Computed values

r2SCAN+rVV10 with HSE06 band edges run on TiSi2(001) (Fddd) deposited on Si2N2O(110) (Cmc2_1), lattice match 4 (remark: this method failed a lab check: a barrier's change between two metals on one substrate) finished: electron barrier = 3.39 eV, hole barrier = 3.26 eV
r2SCAN+rVV10 run on Pm-3m YPd3(110) on P-3m1 CaMg2Bi2(0001) (remark: this method failed a lab check: work of separation) finished: work of separation = 2.31 J/m²
r2SCAN+rVV10 with HSE06 band edges run on Co2MnGe(100) (Fm-3m) deposited on PdS2(001) (Pbca) (remark: this method failed a lab check: a barrier's change between two metals on one substrate) finished: electron barrier = 0.456 eV, hole barrier = 0.450 eV
r2SCAN+rVV10 with HSE06 band edges run on Pm-3m Ca3SnO(100) on Fm-3m CaO(100) finished: valence offset (film less substrate) = 4.52 eV, conduction offset (film less substrate) = -0.549 eV
r2SCAN+rVV10 with HSE06 band edges run on BaO2(110) (I4/mmm)/CuInSe2(101) (I-42d) heterointerface finished: valence offset (film less substrate) = -0.558 eV, conduction offset (film less substrate) = 2.56 eV
r2SCAN+rVV10 with HSE06 band edges run on ZnS(100) (F-43m)/SiO2(100) (I-42d) heterointerface, lattice match 3 finished: valence offset (film less substrate) = 2.42 eV, conduction offset (film less substrate) = -2.00 eV; vs experimental value: the interface of SiO2 with ZnS: valence band offset = 2.8 eV (ZnS's edge is the higher, (111) face)
HSE06 with spin–orbit coupling run on Ge/Si1−xGex (x = 0.71875) on a (001) Si0.03Ge0.97 substrate finished: electron barrier from the first layer into the second = -0.108 eV, hole barrier from the first layer into the second = 0.185 eV, computed first layer's gap = 0.715 eV, computed second layer's gap = 0.791 eV
r2SCAN+rVV10 run on Dy2O3(110) (Ia-3) covered by TaO2(100) (P4_2/mnm) finished: shortest distance across = 1.86 Å, interface dipole = 2.49 eV
r2SCAN+rVV10 with HSE06 band edges run on Na3AgO2(112) (Ibam)/GaAs(110) (F-43m) heterointerface finished: valence offset (film less substrate) = -0.335 eV, conduction offset (film less substrate) = 0.654 eV
r2SCAN+rVV10 run on film of Cu(111) on Mo2C(111) finished: work of separation = 3.08 J/m², work of adhesion (at most twice the metal's surface energy) = 3.08 J/m², contact angle = 48.7 degrees, spacing = 1.32 Å; vs experimental value: Cu on Mo2C: work of adhesion = 2.5 J/m² (1373 K, liquid metal, nonreactive, contact angle)
r2SCAN+rVV10 run on Cu2O(110) (Pn-3m) covered by CuInTe2(110) (I-42d) finished: shortest distance across = 2.06 Å
r2SCAN+rVV10 with HSE06 band edges run on PtF4(100) (Fdd2)/HfS2(0001) (P-3m1) heterointerface finished: valence offset (film less substrate) = -2.02 eV, conduction offset (film less substrate) = -0.561 eV
r2SCAN+rVV10 with HSE06 band edges run on BN/MgPSe3 heterobilayer (remark: this method failed a lab check: barrier for holes) finished: hole barrier from the lower sheet into the upper = 0.116 eV
a dielectric-dependent hybrid with spin–orbit coupling run on BaZrxTi1−xO3 (x = 0.75)/KTaO3 on a (001) PbSnO3 substrate finished: hole barrier from the first layer into the second = -0.413 eV, computed first layer's gap = 4.38 eV, computed second layer's gap = 3.60 eV
r2SCAN+rVV10 run on Fm-3m Cu(111) on P63mc CdS(11-20) (remark: this method failed a lab check: work of separation) finished: work of separation = 1.27 J/m²
r2SCAN run on TbCr2Si2C in P4/mmm, tetragonal finished: bulk modulus = 156 GPa